DFT results

Crystal & Symmetry & Case & Functional & Calculated band-gap energy [eV] \\
\hline
tetragonal Pb$_{3}$HfTi$_{2}$O$_{9}$ & P4mm & - & HSE & 2.88 \\
boron antimonide & - & sheet, strained +1% along both in-plane axes & HSE06@PBE & 0.60 \\